Simulation summary

[LDA] GaInAsBi [P3m1], +1% biaxial strain in the (11-20) plane: energy relative to the unstrained cell = 1.695 meV/atom, mean in-plane stress, positive in tension = 1.027 GPa
[revPBE] ZnK4P2 [R-3m], +1% biaxial strain in the (0001) plane, other dimensions held: energy relative to the unstrained cell = 1.134 meV/atom, mean in-plane stress, positive in tension = 0.489 GPa
[non-SCC DFTB (tight binding)] wurtzite SiC, +0.75% biaxial strain in the (0001) plane: energy relative to the unstrained cell = 1.919 meV/atom, mean in-plane stress, positive in tension = 3.764 GPa
[PET-OMAD-S (machine-learned potential)] TaS2, sheet, -2.4% biaxial strain in its plane: energy relative to the unstrained cell = 16.06 meV/atom, mean in-plane stress, positive in tension = -3.530 N/m